reaction Ru(PhEt)(chd)(g) + 5 CH3CH2OH(g) → Ru(s) + 5 CH3CHO(g) + 7 C2H4(g), PhEt: ethylbenzene, chd: 1,3-cyclohexadiene | optB88-vdW//rev-vdW-DF2 (remark: this method missed its lab check, putting depositions too far uphill) | ΔE_elec of reaction: 5.60 eV | Gibbs free energy of reaction at 200 °C and 1 bar partial pressure of each gas: -0.32 eV | Gibbs free energy of reaction at 300 °C and 1 bar partial pressure of each gas: -1.38 eV | Gibbs free energy of reaction at 400 °C and 1 bar partial pressure of each gas: -2.43 eV
the reaction Mo(N(CH3)2)4(g) + 0.3429 CH3CH2I(g) + 4/5 H2(g) → Mo(s) + 24/7 HN(CH3)2(g) + 0.3429 CH2CHI(g) + 2/7 C2H6(g) + 4/7 HCN(g) | rev-vdW-DF2 (remark: this method missed its lab check, putting depositions too far uphill) | ΔE_elec of reaction: -0.11 eV | Gibbs free energy of reaction at 200 °C and 1 bar partial pressure of each gas: -1.98 eV | Gibbs free energy of reaction at 300 °C and 1 bar partial pressure of each gas: -2.38 eV | Gibbs free energy of reaction at 400 °C and 1 bar partial pressure of each gas: -2.77 eV
reaction of RhH(PF₃)₄(g) with 1/4 CH₃CH₂OH(g) to give Rh(s), 4 PF₃(g), 1/2 CH₄(g) and 1/4 H₂O(g) | rev-vdW-DF2 (remark: this method missed its lab check, putting depositions too far uphill) | ΔE_elec of reaction: 1.47 eV | Gibbs free energy of reaction at 200 °C and 1 bar partial pressure of each gas: -1.31 eV | Gibbs free energy of reaction at 300 °C and 1 bar partial pressure of each gas: -1.84 eV | Gibbs free energy of reaction at 400 °C and 1 bar partial pressure of each gas: -2.37 eV
the reaction Ir(CH2CHCH2)3(g) + 3/2 chd(g) → Ir(s) + 3/2 C6H6(g) + 3 CH3CHCH2(g), chd: 1,3-cyclohexadiene | RPBE//rev-vdW-DF2 (remark: this method missed its lab check, putting depositions too far uphill) | ΔE_elec of reaction: -3.04 eV | Gibbs free energy of reaction at 200 °C and 1 bar partial pressure of each gas: -4.83 eV | Gibbs free energy of reaction at 300 °C and 1 bar partial pressure of each gas: -5.18 eV | Gibbs free energy of reaction at 400 °C and 1 bar partial pressure of each gas: -5.53 eV